DFT results

Calculations on NaO6PbScTi (space group No. 146) with DFT (LDA) yield a formation energy of -2.64 eV/atom.